Computed values

Crystal	Symmetry	Theory	Re ε_r at 633 nm wavelength	ε_2 at 633 nm
intermetallic InGa4Sn	P6/mmm	DFT-r2SCAN	-21	35